Computed values

optPBE-vdW run on Ta2NbWMo2 [Cmmm] finished: computed E_gap = 0.00 eV